{"formula": "TaN", "sg": "P-6m2", "case": "free-standing 0.92 nm diameter [2-1-10] nanowire, 18 atoms per repeat, as Ta9N9", "xc": "RPBE on rescaled r2SCAN geometries", "remark": "this method missed its lab check on elements' work functions", "workfunction ϕ [eV]": 4.33}
{"formula": "an adlayer of atomic H on Si-terminated HfSi(210) (axes b < c < a)", "case": "1.07 nm² cell", "xc": "rev-vdW-DF2", "Φ at 7.5 adsorbates per nm² [eV]": 4.49, "mean net charge per adsorbate from Bader analysis, coverage 7.5 per nm² [e]": -0.51, "Φ at 13.1 adsorbates per nm² [eV]": 4.60, "mean net charge per adsorbate from Bader analysis, coverage 13.1 per nm² [e]": -0.52, "Φ at 15.0 adsorbates per nm² [eV]": 4.61, "mean net charge per adsorbate from Bader analysis, coverage 15.0 per nm² [e]": -0.53}
{"formula": "H-covered Ir(100) at a coverage of 27.2 H atoms/nm², starting from the clean surface", "case": "cell area 1.18 nm²", "xc": "RPBE//r2SCAN+rVV10", "remark": "r2SCAN+rVV10 missed its lab check on level shifts", "vacuum level relative to the Fermi level [eV]": 4.28, "Δφ vs. the unmodified surface [eV]": -1.12}
{"formula": "an adlayer of MoCp on Mo/Si-terminated tetragonal MoSi2(110)", "case": "1.61 nm² cell", "xc": "rev-vdW-DF2", "Φ at 3.7 adsorbates per nm² [eV]": 3.64, "mean net charge per adsorbate from Bader analysis, coverage 3.7 per nm² [e]": 0.05, "Φ at 4.3 adsorbates per nm² [eV]": 3.62, "mean net charge per adsorbate from Bader analysis, coverage 4.3 per nm² [e]": 0.05}
{"formula": "pseudomorphic Os on Ni(111)", "case": "1 monolayer", "xc": "r2SCAN+rVV10", "remark": "the program warned about an electronic state", "vacuum level relative to the Fermi level [eV]": 5.54, "d_min(first layer–Ni_sub) [Å]": 2.56, "average Bader charge of the first-layer atoms [e]": -0.08, "absolute value of the Hirshfeld-projected spin moment per atom, top layer [Bohr magnetons]": 0.06, "top-layer d-band centroid relative to the Fermi energy [eV]": -2.32}
{"formula": "an adlayer of Cp on Al-terminated Al3Ti(110)", "case": "1.87 nm² cell", "xc": "rev-vdW-DF2", "Φ at 2.1 adsorbates per nm² [eV]": 4.24, "mean net charge per adsorbate from Bader analysis, coverage 2.1 per nm² [e]": -0.77, "Φ at 2.7 adsorbates per nm² [eV]": 4.13, "mean net charge per adsorbate from Bader analysis, coverage 2.7 per nm² [e]": -0.78, "Φ at 3.2 adsorbates per nm² [eV]": 4.18, "mean net charge per adsorbate from Bader analysis, coverage 3.2 per nm² [e]": -0.74}
{"formula": "tetragonal tungsten silicide", "sg": "#139", "case": "free-standing [100] nanowire (d = 1.65 nm), 51 atoms per unit cell, composition W17Si34", "xc": "PBEsol on rescaled r2SCAN geometries", "remark": "this method missed its lab check on elements' work functions", "workfunction ϕ [eV]": 4.62}
{"formula": "an adlayer of atomic B on Ni(111)", "case": "0.85 nm² cell", "xc": "rev-vdW-DF2", "remark": "the surface itself rearranges; may be far too high, as forms that rebuild the surface were set aside; the thin slab's top layer has slid", "Φ at 15.3 adsorbates per nm² [eV]": 5.26, "mean net charge per adsorbate from Bader analysis, coverage 15.3 per nm² [e]": -0.09}
{"formula": "coherent epitaxial Ni film on Rh(100)", "case": "3 monolayers", "xc": "r2SCAN+rVV10", "vacuum level relative to the Fermi level [eV]": 4.77, "d_min(first layer–Rh_sub) [Å]": 2.56, "average Bader charge of the first-layer atoms [e]": 0.09, "absolute value of the Hirshfeld-projected spin moment per atom, top layer [Bohr magnetons]": 0.85, "top-layer d-band centroid relative to the Fermi energy [eV]": -1.59}
{"formula": "cubic molybdenum", "sg": "#229", "case": "freestanding (111) thin film (t = 0.73 nm), 8 atomic layers thick, top surface covered by an ordered nitrogen overlayer at 5.8 atoms nm⁻²", "xc": "r²SCAN", "remark": "this method missed its lab check on elements' work functions", "average work function of the top and bottom surfaces [eV]": 4.01}
{"formula": "pseudomorphic Ni on W(100)", "case": "1 monolayer", "xc": "r2SCAN+rVV10", "remark": "the slab's magnetism may be an artefact", "vacuum level relative to the Fermi level [eV]": 5.12, "d_min(first layer–W_sub) [Å]": 2.52, "average Bader charge of the first-layer atoms [e]": -0.44, "absolute value of the Hirshfeld-projected spin moment per atom, top layer [Bohr magnetons]": 0.04, "top-layer d-band centroid relative to the Fermi energy [eV]": -1.87}
{"formula": "overlayer of (CH3)3CN on Si-terminated TaSi2(10-12)", "case": "A = 2.04 nm²", "xc": "rev-vdW-DF2", "Φ at 0.5 adsorbates per nm² [eV]": 4.61, "mean net charge per adsorbate from Bader analysis, coverage 0.5 per nm² [e]": -1.30, "Φ at 1.0 adsorbates per nm² [eV]": 4.31, "mean net charge per adsorbate from Bader analysis, coverage 1.0 per nm² [e]": -1.31, "Φ at 1.5 adsorbates per nm² [eV]": 4.12, "mean net charge per adsorbate from Bader analysis, coverage 1.5 per nm² [e]": -1.27}
{"formula": "one Sc atom on free-standing monolayer 1H-TaS2 with one S vacancy in the upper face", "case": "where it lands from above, in a periodic sheet of 47 atoms", "xc": "rev-vdW-DF2", "adatom-side work function [eV]": 4.91}
{"formula": "tetragonal tantalum monoarsenide", "sg": "#109", "case": "freestanding (112) thin film (t = 1.12 nm), thickness: 10 atomic layers, surfaces: nonequivalent, top termination: Ta", "xc": "RPBE on rescaled r2SCAN geometries", "remark": "this method missed its lab check on elements' work functions", "average work function of the top and bottom surfaces [eV]": 4.06}
{"formula": "H-covered Al(110) at a coverage of 1.1 H atoms/nm², starting from the clean surface", "case": "cell area 0.90 nm²", "xc": "rev-vdW-DF2//r2SCAN+rVV10", "remark": "r2SCAN+rVV10 missed its lab check on level shifts", "vacuum level relative to the Fermi level [eV]": 4.46, "Δφ vs. the unmodified surface [eV]": 0.20}
{"formula": "cubic elemental rhodium", "sg": "#225", "case": "freestanding (111) thin film (t = 1.76 nm), 8 atomic layers thick, top surface covered by an ordered oxygen overlayer at 8 atoms nm⁻²", "xc": "RPBE on rescaled r2SCAN geometries", "remark": "this method missed its lab check on elements' work functions", "average work function of the top and bottom surfaces [eV]": 5.44}
{"formula": "cubic nickel monoaluminide", "sg": "#221", "case": "free-standing [111] nanowire (d = 0.65 nm), 14 atoms per unit cell, composition Al7Ni7", "xc": "RPBE on rescaled r2SCAN geometries", "remark": "this method missed its lab check on elements' work functions", "workfunction ϕ [eV]": 4.27}
{"formula": "adsorbed PF3 on the (0001) surface of cobalt", "case": "A = 0.85 nm²", "xc": "rev-vdW-DF2", "Φ at 1.2 adsorbates per nm² [eV]": 5.41, "mean net charge per adsorbate from Bader analysis, coverage 1.2 per nm² [e]": -0.12, "Φ at 2.4 adsorbates per nm² [eV]": 5.54, "mean net charge per adsorbate from Bader analysis, coverage 2.4 per nm² [e]": -0.10, "Φ at 3.5 adsorbates per nm² [eV]": 5.64, "mean net charge per adsorbate from Bader analysis, coverage 3.5 per nm² [e]": -0.09}
{"formula": "coherent epitaxial Pt film on V(110)", "case": "1 monolayer", "xc": "r2SCAN+rVV10", "remark": "the slab's magnetism may be an artefact", "vacuum level relative to the Fermi level [eV]": 4.56, "nearest-neighbor distance from the first layer to substrate V [Å]": 2.61, "average Bader charge of the first-layer atoms [e]": -0.49, "absolute value of the Hirshfeld-projected spin moment per atom, top layer [Bohr magnetons]": 0.00, "top-layer d-band centroid relative to the Fermi energy [eV]": -3.22}
{"formula": "overlayer of CH3O on Si-terminated NbSi2(10-12)", "case": "A = 1.53 nm²", "xc": "rev-vdW-DF2", "remark": "the surface itself rearranges", "Φ at 11.7 adsorbates per nm² [eV]": 2.48, "mean net charge per adsorbate from Bader analysis, coverage 11.7 per nm² [e]": -0.83}
{"formula": "OH adsorbed on Al/Sc-terminated Al3Sc(111)", "case": "A = 1.16 nm²", "xc": "rev-vdW-DF2", "remark": "the surface itself rearranges", "Φ at 14.6 adsorbates per nm² [eV]": 2.74}
{"formula": "cubic wolfram", "sg": "#229", "case": "freestanding (111) thin film (t = 0.46 nm), thickness of 5 atomic planes", "xc": "PBEsol on rescaled r2SCAN geometries", "remark": "this method missed its lab check on elements' work functions", "workfunction ϕ [eV]": 4.07}
{"formula": "cubic rhodium aluminide", "sg": "#221", "case": "free-standing [110] nanowire (d = 0.49 nm), 6 atoms per unit cell, composition Al3Rh3", "xc": "PBEsol on rescaled r2SCAN geometries", "remark": "this method missed its lab check on elements' work functions; counted from a Fermi level inside its gap", "workfunction ϕ [eV]": 4.45}
{"formula": "coherent epitaxial Ni film on Nb(110)", "case": "2 monolayers", "xc": "r2SCAN+rVV10", "vacuum level relative to the Fermi level [eV]": 4.15, "d_min(first layer–Nb_sub) [Å]": 2.53, "average Bader charge of the first-layer atoms [e]": -0.42, "absolute value of the Hirshfeld-projected spin moment per atom, top layer [Bohr magnetons]": 1.07, "top-layer d-band centroid relative to the Fermi energy [eV]": -1.79}